DFT results

[r2SCAN] RbZnAs [P-6m2]: net spin moment = 0.00 μ_B/atom
[r2SCAN+rVV10] Nb6SnAs [Pm-3]: net spin moment = 0.00 μ_B/atom
[r2SCAN+rVV10] Cs4ZnGe3Cl12 [Cm]: net spin moment = 0.00 μ_B/atom
[r2SCAN] BaSrGe2O6 [C2/c]: net spin moment = 0.00 μ_B/atom
[r2SCAN] Li5VSi2O9 [P1]: net spin moment = 0.00 μ_B/atom
[r2SCAN] HgW2AsS3 [P-6m2]: net spin moment = 0.00 μ_B/atom
[r2SCAN] Ca3SnH2 [Cmcm]: net spin moment = 0.00 μ_B/atom
[r2SCAN+rVV10] Ba2ZnCl6 [P-62m]: net spin moment = 0.00 μ_B/atom
[r2SCAN] MgZn [P63/mmc]: net spin moment = 0.00 μ_B/atom
[HSE06] RbHg2TaF8 [P-31c]: net spin moment = 0.00 μ_B/atom
[r2SCAN+rVV10] NaInTe [Cmcm]: net spin moment = 0.00 μ_B/atom
[PBEsol] Hf3Mo3BeAs2 [P-62m]: net spin moment = 0.00 μ_B/atom
[HSE06+D3] Ge2H [R-3m]: net spin moment = 0.00 μ_B/atom
[r2SCAN] V2O5 (divanadium pentoxide) [Pmc21]: net spin moment = 0.00 μ_B/atom
[r2SCAN] Sr2YbIn2H2 [I4/mmm]: net spin moment = 0.00 μ_B/atom
[r2SCAN+rVV10] BaCd2Bi2 [P-3m1]: net spin moment = 0.00 μ_B/atom
[HSE06] LiBaInAs2 [Cmc21]: net spin moment = 0.00 μ_B/atom
[r2SCAN] ScAsP4 [P21/m]: net spin moment = 0.00 μ_B/atom
[PBEsol] CaMg2Si3 [P6/mmm]: net spin moment = 0.00 μ_B/atom
[r2SCAN+rVV10] AgMgInTe3 [Cm]: net spin moment = 0.00 μ_B/atom
[LDA] VO2F (vanadium dioxide fluoride) [Cc]: net spin moment = 0.00 μ_B/atom
[r2SCAN] tetragonal rubidium calcium trifluoride: net spin moment = 0.00 μ_B/atom
[r2SCAN] YSiB [Pmmm]: net spin moment = 0.00 μ_B/atom
[r2SCAN] Mg3CuZn5 [P63/mcm]: net spin moment = 0.00 μ_B/atom